HSE06 hybrid DFT predicts that a vacancy on the arsenic sublattice next to boron substituting for gallium (VAs–BGa) in zinc-blende gallium arsenide (charge 0, spin 1/2, about Cs symmetry, nucleus: As with 4 Ga at 2.44 to 2.50 Å, 6.59 Å from the atom with the most spin, mean of 2 alike) (remark: this charge is never the stable one) has a ⁷⁵As NQCC of -22.9 MHz, a nuclear quadrupole coupling asymmetry η of 0.59, a local spin population from Voronoi analysis of 0.006 electrons, a N_s↑ − N_s↓ in the atom's PAW sphere of 0.002 electrons and a net p-electron spin within the atom's projector augmented-wave sphere of 0.002 electrons.